rev-vdW-DF2 gives CH2OH on EtCp-precovered Rh(211) (1.7 EtCp/nm²) (1.78 nm² cell) a shortest bond from adsorbate C to surface Rh of 2.04 Å, a shortest bond from adsorbate O to surface Rh of 2.26 Å, a C-H bond length within the adsorbate of 1.10 Å, a C-O bond length within the adsorbate of 1.45 Å and a O-H bond length within the adsorbate of 0.99 Å.